DFT results

| compound | symmetry | theory | remark | B/G ratio | longitudinal wave velocity [km s⁻¹] | S-wave velocity VS [km s⁻¹] | average elastic wave velocity vm [km s⁻¹] | Debye characteristic temperature [K] | theoretical minimum κL [W/(m·K)] |
|---|---|---|---|---|---|---|---|---|---|
| monoclinic calcium scandium hafnium oxide Ca2ScHfO6 | P2_1/c | r²SCAN | metallic, and in good metals electrons carry most of the heat | 2.51 | 6.59 | 3.36 | 3.77 | 481 | 1.4 |
| tetragonal FeRh6Pt intermetallic | P4/mmm | r²SCAN | metallic, and in good metals electrons carry most of the heat | 1.98 | 5.80 | 3.18 | 3.55 | 441 | 1.2 |
| tetragonal rubidium cadmium chloride Rb3Cd2Cl7 | I4/mmm | r²SCAN+rVV10 | - | 2.56 | 3.56 | 1.80 | 2.02 | 195 | 0.42 |
| orthorhombic SrPtCd intermetallic | Pnma | r²SCAN | metallic, and in good metals electrons carry most of the heat | 2.59 | 3.35 | 1.69 | 1.89 | 195 | 0.45 |